Simulation summary

Formula  Symmetry  Case  Functional  Remark  (+1/+3) charge transition level above the VBM [eV]  (+1/+3) charge transition level below the CBM [eV]
Al1 In2 N3  Cmc2<sub>1</sub>  In self-interstitial  r2SCAN with HSE06 band edges  further charges may be stable  1.88  0.18